Simulation summary

hexagonal La2O3 (P-3m1), N migration by the interstitial mechanism, path: the lowest for long-range travel within one plane, charge -3 by r2SCAN (remark: not checked against measurements) -> lowest principal component of the activation elastic dipole tensor, transition state minus the orientation average of the ground state (positive if the crystal expands) 3.8 eV, intermediate principal component of the activation elastic dipole, saddle point minus orientation-averaged ground state (positive if it expands the crystal) 11.4 eV, highest principal value of the activation elastic dipole tensor (saddle point minus orientation-averaged ground state, positive for expansion) 18.9 eV
4H-SiC (P63mc), B migration by the vacancy mechanism, path: the lowest for long-range travel within one plane, on C's site, paired with a vacancy of C, charge +1 by HSE06 (remark: a rival form or path lies close; not checked against measurements) -> lowest principal component of the activation elastic dipole tensor, transition state minus the orientation average of the ground state (positive if the crystal expands) -12.1 eV, intermediate principal component of the activation elastic dipole, saddle point minus orientation-averaged ground state (positive if it expands the crystal) -1.7 eV, highest principal value of the activation elastic dipole tensor (saddle point minus orientation-averaged ground state, positive for expansion) 23.9 eV
hexagonal close-packed Ru, Ta–vacancy pair moving on the Ru sublattice, path: the lowest for long-range travel by PBEsol (remark: a rival form or path lies close; this method missed its lab check) -> lowest principal component of the activation elastic dipole tensor, transition state minus the orientation average of the ground state (positive if the crystal expands) 0.5 eV, intermediate principal component of the activation elastic dipole, saddle point minus orientation-averaged ground state (positive if it expands the crystal) 6.5 eV, highest principal value of the activation elastic dipole tensor (saddle point minus orientation-averaged ground state, positive for expansion) 11.0 eV
beta-Ga2O3 (C2/m), Sn migration by the interstitial mechanism, path: the lowest for long-range travel along one line, charge +2 by PBEsol (remark: a rival form or path lies close; not checked against measurements) -> lowest principal component of the activation elastic dipole tensor, transition state minus the orientation average of the ground state (positive if the crystal expands) -9.4 eV, intermediate principal component of the activation elastic dipole, saddle point minus orientation-averaged ground state (positive if it expands the crystal) 1.7 eV, highest principal value of the activation elastic dipole tensor (saddle point minus orientation-averaged ground state, positive for expansion) 9.1 eV
rutile SnO<sub>2</sub>, Cl–vacancy pair moving on the O sublattice, path: the lowest for long-range travel, charge +3 by PBEsol (remark: a rival form or path lies close; not checked against measurements) -> lowest principal component of the activation elastic dipole tensor, transition state minus the orientation average of the ground state (positive if the crystal expands) -16.1 eV, intermediate principal component of the activation elastic dipole, saddle point minus orientation-averaged ground state (positive if it expands the crystal) 4.3 eV, highest principal value of the activation elastic dipole tensor (saddle point minus orientation-averaged ground state, positive for expansion) 15.9 eV
BN (F-43m), Ga migration by the vacancy mechanism, path: the lowest for long-range travel, on B's site, paired with a vacancy of B, charge -3 by PBEsol (remark: not checked against measurements) -> lowest principal component of the activation elastic dipole tensor, transition state minus the orientation average of the ground state (positive if the crystal expands) -8.0 eV, intermediate principal component of the activation elastic dipole, saddle point minus orientation-averaged ground state (positive if it expands the crystal) -4.1 eV, highest principal value of the activation elastic dipole tensor (saddle point minus orientation-averaged ground state, positive for expansion) 13.8 eV
wurtzite GaN (P63mc), Al migration by the interstitial mechanism, path: the lowest for long-range travel within one plane, charge +3 by PBEsol (remark: not checked against measurements) -> lowest principal component of the activation elastic dipole tensor, transition state minus the orientation average of the ground state (positive if the crystal expands) 2.1 eV, intermediate principal component of the activation elastic dipole, saddle point minus orientation-averaged ground state (positive if it expands the crystal) 7.5 eV, highest principal value of the activation elastic dipole tensor (saddle point minus orientation-averaged ground state, positive for expansion) 12.5 eV
monoclinic HfO2 (P21/c), Ag migration by the interstitial mechanism, path: the lowest for long-range travel, charge +1 by PBEsol (remark: a rival form or path lies close; not checked against measurements) -> lowest principal component of the activation elastic dipole tensor, transition state minus the orientation average of the ground state (positive if the crystal expands) 1.1 eV, intermediate principal component of the activation elastic dipole, saddle point minus orientation-averaged ground state (positive if it expands the crystal) 10.4 eV, highest principal value of the activation elastic dipole tensor (saddle point minus orientation-averaged ground state, positive for expansion) 14.6 eV
zinc-blende GaP (F-43m), Na migration by the interstitial mechanism, path: the lowest for long-range travel, charge +1 by HSE06 (remark: a rival form or path lies close; not checked against measurements) -> lowest principal component of the activation elastic dipole tensor, transition state minus the orientation average of the ground state (positive if the crystal expands) -3.9 eV, intermediate principal component of the activation elastic dipole, saddle point minus orientation-averaged ground state (positive if it expands the crystal) 6.0 eV, highest principal value of the activation elastic dipole tensor (saddle point minus orientation-averaged ground state, positive for expansion) 6.0 eV
fcc Ir, He diffusing interstitially, path: the lowest for long-range travel by r2SCAN (remark: the same calculation in PBEsol missed its lab check) -> lowest principal component of the activation elastic dipole tensor, transition state minus the orientation average of the ground state (positive if the crystal expands) -9.1 eV, intermediate principal component of the activation elastic dipole, saddle point minus orientation-averaged ground state (positive if it expands the crystal) -0.1 eV, highest principal value of the activation elastic dipole tensor (saddle point minus orientation-averaged ground state, positive for expansion) 13.9 eV
bixbyite In2O3 (Ia-3), Zr migration by the vacancy mechanism, path: the lowest for long-range travel, on In's site, paired with a vacancy of In, charge -2 by PBEsol (remark: a rival form or path lies close; not checked against measurements) -> lowest principal component of the activation elastic dipole tensor, transition state minus the orientation average of the ground state (positive if the crystal expands) -13.6 eV, intermediate principal component of the activation elastic dipole, saddle point minus orientation-averaged ground state (positive if it expands the crystal) -0.8 eV, highest principal value of the activation elastic dipole tensor (saddle point minus orientation-averaged ground state, positive for expansion) 2.7 eV
Au (No. 225), vanadium–vacancy pair moving on the Au sublattice, path: the lowest for long-range travel by PBEsol (remark: this method missed its lab check) -> lowest principal component of the activation elastic dipole tensor, transition state minus the orientation average of the ground state (positive if the crystal expands) 1.5 eV, intermediate principal component of the activation elastic dipole, saddle point minus orientation-averaged ground state (positive if it expands the crystal) 1.9 eV, highest principal value of the activation elastic dipole tensor (saddle point minus orientation-averaged ground state, positive for expansion) 7.6 eV